Within vdW-DF2, CdHgZn6Se8 [P-42m] is found to have a calculated widest gap near the Fermi level of 0.601 eV and a calculated gap between filled and empty levels of 0.601 eV. Within BEEF-vdW, a film, in (101) orientation, of ordered Ta2Ge0.5Si0.5 (thickness ≈ 8 Å, Pb substituted for the outermost Ge) is found to have a work function of 4.3 eV.